Computed values

We ran r²SCAN+U on Ba3Zr2VO9 (C2/m) and found that its electron effective mass at 3° from the normal to the bc plane is 1.1 m0, its electron effective mass m$_{e}$* along the b direction is 2.9 m0 and its electron effective mass at 3° from the c axis is 7.1 m0.